When fcc copper (biaxially strained by +0.5% in the (110) plane) is calculated with HSE12, the D(E) averaged from about 0.2 eV below to about 0.2 eV above E$_{F}$ is 0.209 states/eV per atom and the Fermi velocity averaged over the Fermi surface is 15.57 10⁵ m/s.
We ran HSE06+D3(BJ) on 1T-tin(IV) sulfide (biaxially strained by -4.5% in the (0001) plane) and found that its calculated E$_{g}$ (direct) is 2.792 eV. In the lab, unstrained SnS2 (CdI2 type (C6), P-3m1) shows a smallest direct gap of 2.88 eV (direct transition, optical absorption).
We ran HSE06 on ScNaTe2 [P-421m] (remark: without LO-TO splitting) and found that its highest optical phonon frequency at Γ is 267 cm^-1.
We ran PBEsol on Ba2Mg3In [R-3m] and found that its E$_{form}$ is -0.23 eV atom⁻¹.
When In2Ga3PAs4 [R3m] is calculated with PBEsol, the calculated electronic band gap is 0.00 eV.
We ran r2SCAN+rVV10 on CoNiRu$_{4}$ [P4/mmm] and found that its D(E) averaged from about 0.2 eV below to about 0.2 eV above E$_{F}$ is 1.120 states/eV per atom.
When Ta3In [P4/mmm] is calculated with r2SCAN+SOC, the D(E) averaged from about 0.2 eV below to about 0.2 eV above E$_{F}$ is 0.563 states/eV per atom and the Fermi velocity averaged over the Fermi surface is 3.622 10⁵ m/s.
When Mo₄TeSSe₆ [Cm, no. 8] is calculated with r2SCAN+D3(BJ), the mean atomic volume is 20.7 Å³ per atom.
When MgZrCu$_{4}$ [F-43m] is calculated with HSE06, the D(E) averaged from about 0.2 eV below to about 0.2 eV above E$_{F}$ is 0.331 states/eV per atom.
When A15 V$_{3}$Au [Pm-3n] (biaxially strained by +0.8% in the (110) plane) is calculated with PBEsol, the frequency of the lowest Γ-point optical mode (negative values denote imaginary frequencies) is 81.18 cm^-1.
When Nb$_{3}$Mo$_{2}$Ru [P4/mmm] is calculated with HSE06, the calculated electronic band gap is 0.00 eV.
When Li2Tl2STeSe2 [P1] is calculated with PBEsol, the m$_{e}$* is 0.16 m_0.
When Zn4SSe3 [P-43m] is calculated with PBEsol, the frequency of the lowest Γ-point optical mode (negative values denote imaginary frequencies) is 67.07 cm^-1, the mean phonon thermal conductivity κ$_{ph}$ at a temperature of 300 K is 16.84 W/(m K) and the mean κ$_{lat}$ of the monoisotopic crystal at T = 300 K is 17.50 W/(m K).
When Ti$_{4}$AsSiN$_{2}$ [P-6m2] (at the lattice parameters of Ti$_{4}$AuSiN$_{2}$) is calculated with r2SCAN, the e-ph resistivity at 300 K (I ∥ ab) is 24.13 μΩ-cm, the ρ$_{c}$ (phonon-limited, 300 K) is 69.73 μΩ-cm, the EPC constant λ is 0.594 and the mean free path of electrons at 300 K is 3.939 nm.
We ran PBEsol on WCoIrRh [I-4m2] and found that its E$_{form}$ is -0.20 eV atom⁻¹.
When ordered Cd$_{0.5}$Zn$_{0.5}$S [P3m1] (+2% (0001) biaxial strain, out-of-plane dimension fixed) is calculated with PBEsol (remark: doubtful), the average electronic part of the relative permittivity is 6.247 and the n$_{avg}$ (long-wavelength limit, mean over directions) is 2.499.